DFT results

| Compound | Space group | Functional | Bulk modulus [GPa] |
|---|---|---|---|
| Y2Fe2In | Cmmm | HSE | 83 |